* MoSSe₄Te₃W₃ [Pm]: GGA-PBEsol (remark: doubtful) mean electron effective mass 0.43 m_e
* Al₂Ga₂GeO₈ [C2/m]: GGA-PBEsol mean electron effective mass 0.34 m_e
* BaCaHfO₆Sn [I4̄]: r2SCAN+D3(BJ)-ATM mean electron effective mass 0.41 m_e
* Hf₃SSe₇Zr [Cm]: PBE+D3(BJ) (remark: doubtful: the gap is so narrow that the bands may be inverted) mean electron effective mass 0.41 m_e
* Ge₂HfN₄ [Fd3̄m]: GGA-PBE mean electron effective mass 0.68 m_e
* ordered SnS₀.₅Se₁.₅ [Pc]: TPSS (remark: doubtful) mean electron effective mass 0.34 m_e
* SSeW [P3̄m1]: r2SCAN+D3(BJ) mean electron effective mass 0.53 m_e
* Hf₂S₆Ti [C2/m]: PBE+D3(BJ) (remark: doubtful) mean electron effective mass 0.66 m_e
* AlGaIn₆P₈ [P1]: WC mean electron effective mass 0.07 m_e
* HfGeO₄ (hafnium germanate) [C2/m]: GGA-PBE mean electron effective mass 0.50 m_e
* Al₄BGaN₈Sc₂ [I4̄m2]: GGA-PBEsol mean electron effective mass 0.58 m_e
* rhombohedral molybdenum disulphide, ultrathin sheet, 2 layers: non-SCC DFTB+LJ (tight binding) mean electron effective mass 0.60 m_e
* AsGa₄In₂P₅ [Cm]: DFT-LDA mean electron effective mass 0.09 m_e
* ordered W₀.₈Mo₀.₂S₂ [Cm]: vdW-DF2 (remark: doubtful) mean electron effective mass 0.59 m_e
* Ca₂H₂LiNaO₈Si₂ [P1]: GGA-PBEsol mean electron effective mass 0.47 m_e
* beta-gallium(II) sulfide [P6₃/mmc], ultrathin sheet, 2 layers: PBE+D3(BJ) mean electron effective mass 0.52 m_e
* AsLi₆O₈P [Pm]: GGA-PBE mean electron effective mass 0.76 m_e
* YNbO₄ (yttrium niobate) [P2/c]: GGA-PBEsol mean electron effective mass 1.79 m_e
* La₂O₄Pb [Cmcm]: BLYP mean electron effective mass 0.66 m_e
* AsI₆Sb [R3]: PBE+D3(BJ) (remark: doubtful) mean electron effective mass 0.48 m_e
* HfSSe [P2₁/m], ultrathin sheet, 3 layers: optB88-vdW (remark: doubtful: the result may have an error that comes from the set-up or the analysis) mean electron effective mass 0.42 m_e
* ordered Sn₀.₅Si₀.₅C [P6₃mc]: RPBE mean electron effective mass 0.34 m_e
* S₈SnTiZr₂, ultrathin sheet: vdW-DF-C09 mean electron effective mass 0.38 m_e
* MoNa₂O₆Zr [R3]: GGA-PBE (remark: doubtful) mean electron effective mass 0.99 m_e